Computed values

PBEsol gives the Mn2 S4 V1(001) surface (space group C2/m) (5.2 Å thick layer) a density of states N(E) averaged over approximately E$_{F}$ ± 0.2 eV of 0.637 states/eV per atom, a spin polarization near the Fermi level of 22.53 % and a maximum local spin moment of 1.827 μ_B.

HISS gives a (110)-cut slab of Mg1 Ti1 Zn2 (with a thickness of about 9 Å) a density of states N(E) averaged over approximately E$_{F}$ ± 0.2 eV of 0.346 states/eV per atom.

PBEsol predicts that the C4 Hf1 Si2 W1(11$\bar{2}$0) surface (space group P3m1) (6.4 Å thick layer) has a density of states N(E) averaged over approximately E$_{F}$ ± 0.2 eV of 0.175 states/eV per atom.

PBEsol+SOC predicts that CoAg3Cu2 (space group C2/m) has a density of states N(E) averaged over approximately E$_{F}$ ± 0.2 eV of 0.746 states/eV per atom, a maximum local spin moment of 1.507 μ_B and a maximum absolute local orbital moment of 0.159 μ_B.

r2SCAN gives ScAgGe (space group P-6m2) a density of states N(E) averaged over approximately E$_{F}$ ± 0.2 eV of 0.245 states/eV per atom.

LDA gives a two-dimensional crystal of Hf2 Nb1 Te2 (space group I4/mmm) (2L) (remark: doubtful) a density of states N(E) averaged over approximately E$_{F}$ ± 0.2 eV of 0.522 states/eV per atom.

MS0 gives the (100) surface of SrHfPt (space group P4/nmm) (9.3 Å film) a density of states N(E) averaged over approximately E$_{F}$ ± 0.2 eV of 1.248 states/eV per atom.

HSE06 gives Cu1 Hf1 Pd2 (space group P4/mmm) a density of states N(E) averaged over approximately E$_{F}$ ± 0.2 eV of 0.229 states/eV per atom and an avg. Fermi velocity v$_{F}$ of 8.597 10⁵ m/s.

PBEsol gives Au2 Ca1 In2 (space group I4/mmm) a density of states N(E) averaged over approximately E$_{F}$ ± 0.2 eV of 0.475 states/eV per atom.

LDA predicts that La3AuZn2 (space group P4/mmm) has a density of states N(E) averaged over approximately E$_{F}$ ± 0.2 eV of 0.999 states/eV per atom.

optPBE-vdW gives the Ir1 Ti1 Zn2(110) surface (space group F$\bar{4}$3m) (8.6 Å thick layer) (remark: doubtful: the cells may differ in a second way, such as a distortion that only some of them made, so their differences needn't come from the stated change) a density of states N(E) averaged over approximately E$_{F}$ ± 0.2 eV of 0.664 states/eV per atom.

r2SCAN+SOC predicts that Ir1 Rh2 Sc3 Sn3 (space group P$\bar{6}$2m) has a density of states N(E) averaged over approximately E$_{F}$ ± 0.2 eV of 0.611 states/eV per atom.

r2SCAN predicts that the (100) surface of MgCoB (space group P4/nmm) (10.5 Å film) has a density of states N(E) averaged over approximately E$_{F}$ ± 0.2 eV of 0.234 states/eV per atom.

optB88-vdW predicts that the Ba1 Ge1 Ni1(100) surface (space group Pnma) (8.8 Å thick layer) has a density of states N(E) averaged over approximately E$_{F}$ ± 0.2 eV of 0.810 states/eV per atom.

r2SCAN gives Al3 Cu3 Ni1 (space group R3m) a density of states N(E) averaged over approximately E$_{F}$ ± 0.2 eV of 0.320 states/eV per atom.

WC predicts that Al1 Cu1 Ir1 Zr1 (space group F$\bar{4}$3m) has a density of states N(E) averaged over approximately E$_{F}$ ± 0.2 eV of 0.709 states/eV per atom and an avg. Fermi velocity v$_{F}$ of 3.462 10⁵ m/s.

r2SCAN gives a (100) film of CrB (about 9 Å thick) a density of states N(E) averaged over approximately E$_{F}$ ± 0.2 eV of 0.734 states/eV per atom.

HSE06 predicts that the (100) surface of SmNi2B2C (space group I4/mmm) (5.4 Å film) has a density of states N(E) averaged over approximately E$_{F}$ ± 0.2 eV of 0.268 states/eV per atom, a spin polarization near the Fermi level of 16.48 % and a maximum local spin moment of 5.716 μ_B.

HSE06 predicts that the Al1 Co2 Ga1(110) surface (space group Fm$\bar{3}$m) (4.0 Å thick layer) has a density of states N(E) averaged over approximately E$_{F}$ ± 0.2 eV of 0.253 states/eV per atom, a spin polarization near the Fermi level of 8.06 % and a maximum local spin moment of 1.728 μ_B.

r2SCAN predicts that a (010)-cut slab of Rh3 Sc1 Y2 (roughly 14 Å in thickness, a {110} face of the cubic parent, outermost rhodium substituted with cobalt) (remark: doubtful) has a density of states N(E) averaged over approximately E$_{F}$ ± 0.2 eV of 0.664 states/eV per atom.

WC predicts that Co2 Fe2 Ni1 Pt1 (space group P$\bar{3}$m1) has a density of states N(E) averaged over approximately E$_{F}$ ± 0.2 eV of 0.577 states/eV per atom, a spin polarization near the Fermi level of -41.86 % and a maximum local spin moment of 2.659 μ_B.

LDA predicts that the Fe1 Hf4(100) surface (space group I4/m) (11.5 Å thick layer) has a density of states N(E) averaged over approximately E$_{F}$ ± 0.2 eV of 1.181 states/eV per atom and a maximum local spin moment of 0.001 μ_B.

r2SCAN gives the Au1 Ga1 Zr1(11$\bar{2}$0) surface (space group P6$_{3}$mc) (8.7 Å thick layer) a density of states N(E) averaged over approximately E$_{F}$ ± 0.2 eV of 0.724 states/eV per atom.

HSE06 gives the (010) surface of PdZn5 (space group Amm2) (5.6 Å film) (remark: doubtful) a density of states N(E) averaged over approximately E$_{F}$ ± 0.2 eV of 0.335 states/eV per atom.